At the DD-PBE0 on HSE06 geometries level, the complex formed by a Ga antisite on the As site and an O substitutional on As in zinc-blende GaAs (charge 0, spin 1/2, about C1 symmetry, nucleus: As with 4 Ga at 2.44 to 2.60 Å, 3.8 Å from the atom with the most spin) shows a ⁷⁵As nuclear quadrupole coupling constant of -16.1 MHz and a Voronoi spin population of the atom of 0.025 electrons.